DFT results

formula & symmetry & case & theory & remark & result \\
\hline
H transfer from adsorbed CH$_{3}$CH$_{2}$OH to the surface, leaving adsorbed CH$_{2}$CH$_{2}$OH, on Ir(111) already bearing 1.9 MeCp ligands per square nanometer & - & A = 1.61 nm² & r²SCAN+rVV10//rev-vdW-DF2 & the same calculation in rev-vdW-DF2 missed its lab check on clean surfaces' barriers; any barrier to entering the layer is left out & E$_{TS}$ relative to the gas-phase reactant -0.05 eV \\
clean GaAs(110) surface & - & etch step SOCl2(g) → Cl (on 1 Ga) + SOCl (on 1 As) (SOCl2 breaking its S-Cl bond), in-plane cell area of 1.35 nm² & HSE06-D3(BJ)//r²SCAN+rVV10 & not checked against measurements & reactant adsorption energy (negative if bound) -0.73 eV; ΔE (separated reactants → product) -1.85 eV \\
fluorine substituting for oxygen in amorphous InGaZnO$_{4}$ with a low density of 5.24 g/cm³ & - & original O-site coordination: 1 Ga + 2 In at 1.82, 2.15 and 2.19 Å, respectively & r²SCAN & a learned potential made the glass; not checked against measurements; one site in one model & Fermi level, counted upwards from the conduction band minimum, at which the ion takes two electrons and parts into a neutral O vacancy and a distant ion (charge +1) 0.74 eV \\
GaN(0001) with 0.75 ML Cl (relative to top-layer Ga) & - & reaction Ga* + Cl* + CF3COOH(g) → Ga(CF3COO)* + HCl(g) at a top Ga atom (originally bonded to 3 N and 2 Cl), cell area 1.05 nm² & RPBE//r²SCAN+rVV10 & not checked against measurements; the polar slab has an unscreened field & reaction energy of ligand uptake 0.12 eV \\
(110) surface of silicon with every outermost atom terminated by a single hydrogen atom & - & etch step Cl2(g) → Cl (held as an anion, near the surface but with no covalent bond to it) + Cl (on the site's neighbour Si), with the surface's Si-Si parted, and Si-H formed (the first reaction of Cl2 near the Si-Si chain bond of (*Si)(*SiH)2SiH), in-plane cell area of 1.25 nm² & HSE06-D3(BJ)//r²SCAN+rVV10 & not checked against measurements; the path was followed in a higher electronic state & ΔE (separated reactants → product) 0.44 eV \\
hydroxylated m-HfO$_{2}$($\bar{1}$11) with terminal and bridging OH coverages of 2.3 and 2.3 nm⁻² & - & Cl atom (in Cl3Ge; bonded to Ge, and to Hf of the surface; one of 2 alike) of reacted GeCl4 (split into Cl3Ge (on Hf and O) and Cl (on Hf)), adsorbed at a surface density of 0.76 × 10¹⁴ per cm² & r²SCAN+rVV10 & other products may be lower & internuclear distance of the chlorine-germanium bond 2.37 Å; distance from adsorbate Cl to the bonded surface Hf atom 2.76 Å; height above the topmost non-hydrogen atom of the adsorbate-free surface 1.0 Å \\
clean Pt(111) & - & ordered monolayer of the alcohol C8H18O (R-OH → RO* + ½ H2, R = octyl), surface density 5 molecules per nm², 1 in each cell & BEEF-vdW on rev-vdW-DF2 geometries & this kind of calculation missed its lab check; such changes were mostly too negative & work function change upon coating -1.08 eV \\
acac dissociation from adsorbed Al(acac)(CH$_{3}$)$_{2}$ to Al(CH$_{3}$)$_{2}$* + acac* on Co(0001) & - & acac: acetylacetonate & harmonic transition-state theory on r²SCAN+rVV10//rev-vdW-DF2 & the same calculation in rev-vdW-DF2 missed its lab check on barriers; its magnetic state may differ from rev-vdW-DF2's; a lower path, on which other bonds change too, may exist; only an estimate, as no saddle converged; further bonds break past the saddle & log10(k$_{f}$/s⁻¹) at 200 °C -1.5; log10(k$_{f}$/s⁻¹) at 300 °C 1.0; log10(k$_{f}$/s⁻¹) at 400 °C 2.7; 300 °C reverse rate constant per site at unit coverages, log10(k/s⁻¹) 4.7; log10 of the reaction probability per incident gas molecule at 300 °C -5.9 \\
Cl:Si$_{0.5}$Ge$_{0.5}$(100)-(2×1) with both atoms of every dimer singly Cl-terminated & - & Hf atom (bonded to 4 N, and to Cl of the surface) of intact adsorbed Hf(NMe2)4, adsorbed at a surface density of 0.82 × 10¹⁴ per cm² & r²SCAN+rVV10 & one random arrangement of the alloy; at best metastable, as a reacted form is lower & d$_{min}$(Hf–N) 2.00 Å; maximum Hf–N bond length 2.32 Å; distance from adsorbate Hf to the bonded surface Cl atom 2.77 Å; height above the topmost non-hydrogen atom of the adsorbate-free surface 1.7 Å \\
solid Mn2(C8H6)(CO)6 (C8H6 has SMILES C1=CC2=CC=CC2=C1) & - & P$\bar{1}$ phase, molecular solid, 1 formula unit in each primitive cell & PBE0-D4//rev-vdW-DF2 & the same calculation in rev-vdW-DF2 missed its lab check on differences between like compounds & static sublimation energy without vibrational contributions 110.4 kJ mol⁻¹; heat of sublimation at 298 K 104.5 kJ mol⁻¹; change in D4 dispersion energy on sublimation (static, gas minus crystal) 115.0 kJ mol⁻¹ \\
reaction between surface-bound AlF and H that leaves Al and HF adsorbed on the (100) plane of rhodium & - & - & harmonic transition-state theory on rev-vdW-DF2 & this method missed its lab check on barriers; no saddle was found on the path & common logarithm of the rate constant of the forward reaction in s⁻¹ per site, at 200 °C and unit coverages -8.7; common logarithm of the rate constant of the forward reaction in s⁻¹ per site, at 300 °C and unit coverages -4.5; common logarithm of the rate constant of the forward reaction in s⁻¹ per site, at 400 °C and unit coverages -1.6 \\
α-cristobalite SiO$_{2}$(101) with 4.9 single Si-OH groups per nm² & - & reaction O-Cu(hfac)* + HCOOH → O-Cu(O2CH)* + Hhfac (co-reactant's ligand exchange; following O-H* + Cu(hfac)2 → O-Cu(hfac)* + Hhfac; the grafted Cu is bonded to one O of the surface), surface supercell of 1.63 nm² & r²SCAN+rVV10 & - & Cu-O internuclear distance across the new bond in the optimized product structure 1.84 Å \\
NiSi & #62 & freestanding 1.11 nm (001) film, 16-atomic-layer slab, both surfaces Si-terminated, unrelaxed spacing of 0.59 Å to the subsurface Ni layer, ordered H adlayer (5.9 atoms/nm²) on the top surface, T = 300 K, transport along [100] & r²SCAN & not checked against measurements & ballistic conductance divided by width (G$_{b}$/W) 5.27 G₀/nm; area-normalized ballistic conductance 0.366 ×10¹⁵ S/m²; ballistic conductance per area normalized to the bulk value 0.566; fraction of bulk conductivity at the same constant scattering time 0.303; ballistic conductance ratio G/G$_{clean}$ (same crystallographic direction) 0.827 \\
adsorbed CH$_{3}$CHCH$_{2}$ → adsorbed CH$_{3}$CHCH + adsorbed H on θ-CuAl$_{2}$(101) with Al/Cu termination & - & - & r²SCAN+rVV10//rev-vdW-DF2 & the same calculation in rev-vdW-DF2 missed its lab check & transition-state energy relative to the adsorbed reactant 0.87 eV; E$_{TS}$ relative to the gas-phase reactant 0.38 eV \\
a-In–Ga–Zn–O with cation ratio In:Ga:Zn = 1:3:6 & - & O atom (bonded to 1 Ga and 2 Zn; to 1 Ga and 3 Zn without the defect; 1.77 Å from the defect) at interstitial H (charge +1; as a hydroxyl; nearest metals Zn at 2.3 Å, Zn at 2.4 Å, Zn at 2.5 Å, Zn at 2.6 Å and In at 2.8 Å) & HSE06 on r²SCAN geometries & such values missed their lab check; a learned potential made the glass; includes a lasting rearrangement of the glass & NQCC C_Q for ¹⁷O 5.12 MHz \\
Ge(110), with one H on each top Ge atom & - & etch step (*Ge)(*GeH)2GeH + NH3(g) → (*GeH)2GeH(NH2) + *GeH (NH3 breaking the Ge-Ge back bond), 1.36 nm² cell & r²SCAN+rVV10 & - & outward supercell dipole with surface-bound products minus that of the starting surface 0.10 e Å \\
a-In-Zn-O (cation ratio In:Zn = 1:2) & - & O atom (bonded to 2 In and 2 Zn; 3.78 Å from the defect) at interstitial H (charge -1; as a hydroxyl; nearest metals Zn at 2.2 Å, In at 2.5 Å, Zn at 2.5 Å, Zn at 2.6 Å and Zn at 2.7 Å) & r²SCAN & such values missed their lab check; a learned potential made the glass; it may ionize in a larger cell; metals trap two of the electrons, and in HSE06 such forms are almost never as stable as charge +1; includes a lasting rearrangement of the glass; the sign means little, as η is near 1 & NQCC C_Q for ¹⁷O 2.14 MHz; asymmetry parameter of the nuclear quadrupole interaction 0.94 \\
individual silver adatom on the surface of monolayer 1T-HfS$_{2}$ & - & - & r²SCAN+rVV10 & this method missed its lab check on metal adatoms; may depend on the cell and k-mesh & adsorption energy relative to the free atom (negative = bound) -1.482 eV \\
gallium-doped tetragonal ZrO$_{2}$ (space group P42/nmc) with Ga on 6.25% of its cation sites and compensating vacancies on 1.56% of its O sites & - & coherent with the (001) plane of the polar phase at 0% biaxial strain, in its own most stable orientation, one SQS supercell (Zr$_{30}$Ga$_{2}$O$_{63}$) & r²SCAN & the same calculation in r2SCAN+rVV10 missed its lab check & total energy relative to the ferroelectric orthorhombic (Pca2_1) film 2.4 meV per formula unit \\
polar orthorhombic (Pca21) Hf0.5Zr0.5O2 with Gd on 6.25% of the cation sites, Ti on 3.12% of the cation sites and compensating vacancies on 1.56% of the O sites & - & stress-free, one quasi-random Zr15Hf14Gd2TiO63 cell, single domain, axis 1 the long one and 3 along the polarization as counted from fluorite & HSE06 & not checked against measurements; functionals disagree widely & piezoelectric tensor component e$_{33}$ -1.90 C/m² \\
a-In–Ga–Zn–O with cation ratio In:Ga:Zn = 2:1:1 & - & O atom (bonded to 3 In and 1 Ga; 2.76 Å from the defect) at an O vacancy (charge +2; the missing O was bonded to 2 In and 1 Ga; nearest metals In at 2.0 Å, In at 2.3 Å, Ga at 2.5 Å, In at 3.1 Å and In at 3.4 Å) & r²SCAN & such values missed their lab check; a learned potential made the glass; includes a lasting rearrangement of the glass & NQCC C_Q for ¹⁷O -2.61 MHz; asymmetry parameter of the nuclear quadrupole interaction 0.62 \\
F at the (21$\bar{3}$1) twin boundary in hcp Ru & - & 1 solute atom per 0.93 nm² & RPBE & only its sign in r2SCAN was checked against measurements & solute-induced change in the work of separation per solute atom in the Rice-Wang model, lowest-energy site on either fracture surface (negative = embrittling) -3.55 eV \\
amorphous GeO2 & - & reaction Ge-O + NH3 → Ge-NH2 + H-O of one molecule with one Ge-O bond, at one 1.75 Å bond picked for a low transition state, with the attacked Ge bonded to 4 O, and the leaving O to 2 Ge at an angle of 160° to the bond & transition-state theory on r²SCAN+rVV10 & not checked against measurements; a learned potential made the glass; may be several orders of magnitude too high; rough, as the saddle's unstable mode wasn't resolved; the product is barely a minimum; no tunnelling or back reaction & log10 rate coefficient (s⁻¹, molecule already at the bond, 25 °C) -2.0; common logarithm of the rate per bond in s⁻¹ at sorption equilibrium with 1 bar of gas at 25 °C -2.0 \\
CHCCCC adsorbed on Al/Ru-terminated RuAl(110) & - & - & optB88-vdW//rev-vdW-DF2 & the same calculation in rev-vdW-DF2 missed its lab check & formation energy with CH$_{4}$(g) and H$_{2}$(g) as reference states 7.33 eV \\
4H-SiC & P63mc & Al on Si's site next to B on C's site, 4H polytype, charge +1, spin 1/2, on the hexagonal site of Si and the quasi-cubic site of C, about Cs symmetry, nucleus: C with 4 Si at 1.87 to 1.90 Å, 3.13 Å from the atom with the most spin, mean of 2 alike & r²SCAN on HSE06 geometries & this charge is never the stable one; probably depends on the cell's size; a mean over unlike nuclei or directions; in a test radical the isotropic part was over 25% off the all-electron value & ¹³C isotropic hyperfine parameter a$_{iso}$ 8.59 MHz; dipolar ¹³C hyperfine coupling constant T (A∥ = a$_{iso}$ + 2T) 6.09 MHz \\
ordered Hf$_{0.5}$Zr$_{0.5}$O$_{2}$ & #7 & O self-interstitial adjacent to the O self-interstitial, polar orthorhombic phase, Hf and Zr in alternate (001) planes, charge +2, at a 3-fold site of O, C1 symmetry, local vibrational mode: the 2nd highest of 3, mainly a stretch of O-O & r²SCAN & its lab check passed, but had no case like this; the structure may be metastable in r2SCAN & harmonic vibrational frequency 905 cm^-1; vibrational wavenumber in the harmonic approximation using a cell with 96 sites and a single k point 910 cm^-1; harmonic vibrational wavenumber with ¹⁸O replacing ¹⁶O at two sites, a nearby O and the defect O of 3 having the shortest nearest-neighbor distance 879 cm^-1; harmonic wavenumber ν̃ with oxygen-18 substituted for one oxygen-16 atom at a distance of 1.46 Å from the defect's oxygen 881 cm^-1 \\
Zn monomer on bare InAs(110) & - & - & r²SCAN+rVV10 & - & adatom–As bond length (shortest) at the most stable site 2.54 Å; height h at the preferred adsorption site, above the top atom of the clean surface 0.65 Å; Bader charge at the most stable site 0.21 e; adatom local spin magnetic moment, magnitude, by Hirshfeld analysis at the energetically most favourable site 0.00 μB \\
rutile (TiO$_{2}$) & - & Al-on-Ti substitution adjacent to a Ga-on-Ti substitution, charge -2, atom: O with 1 Ti at 1.85 Å, 1 Al at 1.89 Å and 1 Ga at 1.97 Å, 1.9 Å from the defect & PBEsol ΔSCF on r²SCAN geometries & such values missed their lab check & O 1s binding energy shift with respect to the pristine bulk 0.06 eV \\
Os2Al3 & I4/mmm & free-standing 0.88 nm thick (110) film, 4 atomic layers & RPBE on rescaled r²SCAN geometries & this method missed its lab check on elements' work functions & Φ 4.65 eV \\
Sn/Ag(111) (single adatom, B step, triangular microfacet) & - & - & transition-state theory on r²SCAN+rVV10 & this method missed its lab check on barriers; the adatom is metastable, as it's lower once it enters or rearranges the surface; only a scale, as the barrier is under 3 kT & hop frequency per pathway on the terrace at 25 °C 4.2e+11 s⁻¹; hop frequency per pathway on the terrace at 100 °C 5.2e+11 s⁻¹; hop frequency per pathway on the terrace at 250 °C 6.8e+11 s⁻¹; hop frequency per pathway on the terrace at 400 °C 7.8e+11 s⁻¹ \\
SiH3(NMe2) adsorbed on bare monoclinic WO3(001) & - & coverage 0.92 per nm², reacted: its Si on 1 O, rearranged, and in the adsorbate 1 Si-H bond opened and 1 N-H bond formed & RPBE-D3//r²SCAN+rVV10 & not checked against measurements; electrons probably enter the slab's conduction band, so it's sensitive to the cell and method; other products may be lower & reactive chemisorption energy, gas-phase reference (negative = exothermic) -2.52 eV \\
freestanding (001)-oriented ZrO$_{2}$ thin film 6 cation layers thick, cut from the ferroelectric orthorhombic Pca2_1 phase & - & polar axis c, with 1 × (O added as a peroxide) on each face per 27 Å² cell, faces named by its polarization as cut & r²SCAN on r²SCAN+rVV10 geometries & not checked against measurements; the film left that phase as it relaxed, and what it became depends on the search; rough, as the bare film leaves this phase & oxygen adsorption energy E$_{ads}$ per adatom in the peroxo configuration, with respect to the clean film and O$_{2}$ (exothermic if negative) 0.121 eV \\